Computed values

Compound, Case, Theory, Remark, Result
AlP (F-43m) with C on 6.25% of the P sites (1.5×10²¹ cm⁻³), "periodic array of neutral dopants, at the undoped r2SCAN lattice, no spin-orbit coupling", LAK on r²SCAN geometries, the same calculation in HSE06 missed its lab check, optical effective mass of the holes 0.706 m_e; unscreened plasma energy 1.72 eV
self-supporting (101)-cut sheet of tetragonal anatase (I41/amd) TiO2 made up of 6 layers of cations, dopants in the second cation layer: 1 Al for Ti and 1 interstitial H in a bare 2×1 cell of 39 Å², r²SCAN+rVV10, not checked against measurements, solution energy (taking up corundum and H2O and giving off rutile TiO2) -0.025 eV per Al; change on doping in the vacuum-level step (face near the dopants minus far face) -0.12 eV
reaction AlH(CH3)2* → AlH(CH3)* + CH3* on Al-terminated θ-CuAl2(001) precovered with 3.8 (Cp) per nm², A = 1.83 nm², r²SCAN+rVV10//rev-vdW-DF2, "the same calculation in rev-vdW-DF2 missed its lab check on clean surfaces' barriers; the barrier may be far too high, as the path may not begin at the reactant's lowest pose; the saddle has no imaginary mode on a rigid slab; the surface itself rearranges; the layer rearranges into a higher form than its reference, and a lower one may exist; the search may have missed a lower arrangement of the layer; it binds differently on the clean surface; the clean surface's cell may differ in width", "energy of the transition state less that on the clean surface, both relative to the gas 1.99 eV"
H-covered GaN(0001), "reaction GeH4(g) + H* → GeH3* + H2(g) (exchange with a surface group; the molecule's H atom bonds to the surface group's H atom, and the rest of the molecule stays on the surface) at a surface Ga atom, H on three top atoms in four, 1.05 nm² cell", rev-vdW-DF2//r²SCAN+rVV10, not checked against measurements, activation barrier (from the adsorbed state) 0.95 eV; transition-state energy (relative to the separated reactants) 0.38 eV; reverse barrier (from the adsorbed products) 0.72 eV